[r2SCAN on HSE06 geometries] α-quartz SiO2 [P3221], interstitial O, charge -1, spin 1/2, about C1 symmetry, nucleus: O with 2 Si at 1.70 to 1.82 Å, part of the defect and with the most spin: net spin on the atom (in its Voronoi cell) = 0.532 electrons
[RPBE] hcp/bcc Ru(0001)/Mo(110) heterointerface, minimum-energy structure of 3 small models, bottom layer first, surface-cell ratio 15:14, strain ≤ 1.4%, close-packed rows misoriented by 11°, random exchange of about 50 at.% between the two interface planes (remark: the same calculation in r2SCAN missed its lab check; the mixing is imposed, and needn't be stable): work of adhesion (between the lower Ru and the upper Mo, including the energy of unmixing) = 4.17 J/m²
[transition-state theory on r2SCAN+rVV10] amorphous Ta2O5 with 4.7 OH/nm², reaction MoCl5 → MoCl4* + Cl* at a full inhibitor layer of aniline (bound by aniline + OH* → C6H6N* + H2O; 3.9 per nm²), less one molecule per cell,, supercell area 1.27 nm², p_gas = 10 Pa (remark: not checked against measurements; a product has no bond to the surface, and might desorb; an unconfirmed saddle; one patch of a glass that a learned potential made; the adsorbed precursor is ionized, so this holds only at about one per cell; the product can fall back, so it assumes a further step that takes 1 s; the slab has a lower form; with estimated vibrations): log10 of the net rate per site in s⁻¹, ignoring competing reactions (250 °C) = -6.1, log10 of the net rate per site in s⁻¹, ignoring competing reactions (400 °C) = -7.7, log10 of the net rate per site in s⁻¹, ignoring competing reactions (550 °C) = -8.6
[r2SCAN with half a core hole] amorphous In-Ga-Zn oxide (In:Ga:Zn = 4:1:1), O atom (neighbours Zn at 2.05 Å (which has 4 O), Ga at 2.05 Å (5 O), In at 2.17 Å (5 O), In at 2.23 Å (5 O)), defect-free, quenched sample 4, 1 eV broadening, energy scale calibrated to ZnO's measured peak (remark: such values missed their lab check; a learned potential made the glass): onset of the O K-edge absorption (where the cross-section reaches 0.25 Mb) = 531.21 eV, centroid of the O K-edge absorption (over 528 to 548 eV) = 538.48 eV, peak energy of the O K-edge absorption (1st of 3 peaks) = 534.6 eV, peak energy of the O K-edge absorption (2nd of 3 peaks) = 537.9 eV, peak energy of the O K-edge absorption (3rd of 3 peaks) = 541.9 eV
[non-spin-polarized r2SCAN+rVV10//rev-vdW-DF2] CCHCHCC* dissociation into CCHCHC* and C* on Ir(211) (remark: the same calculation in rev-vdW-DF2 missed its lab check; these minima needn't be the lowest): forward barrier from the local minimum just before the transition state = 0.998 eV, reverse barrier from the local minimum just after the transition state = 0.093 eV
[rev-vdW-DF2] Mo3Si [Pm-3n], (210) surface, outer planes as cut: Si/Mo/Mo4Si/Mo at depths of 0.0/0.5/1.1/1.6 Å (remark: not checked against measurements): work function = 4.7 eV
[LDA on r2SCAN+rVV10 geometries] M-phase (P21/c) Hf0.5Zr0.5O2 (010) film with 6 layers of metal ions and vacuum on both sides, layered Hf/Zr ordering, 1 adsorbed HF per face, 27 Å² surface cell (remark: not checked against measurements): surface energy (mean of both faces, relative to the crystal and free HF at 0 K) = 0.3 J/m², energy relative to the bulk monoclinic (P21/c) phase and free HF at 0 K = 88.3 meV per cation, energy change from the bare film (per HF taken up, negative if favorable) = -2.201 eV
[HSE06 on r2SCAN geometries] amorphous InGaZnO4, Zn atom (bonded to 5 O; to 4 O without the defect; 3.43 Å from the defect) at an O vacancy holding two H (charge +2; as one H on metal and a hydroxyl; the missing O was bonded to 1 In and 2 Ga; nearest metals Ga at 1.9 Å, Ga at 2.1 Å, In at 2.3 Å, Zn at 2.9 Å and Zn at 3.1 Å) (remark: such values missed their lab check; a learned potential made the glass; includes a lasting rearrangement of the glass): quadrupole coupling C_Q of ⁶⁷Zn = 6.0 MHz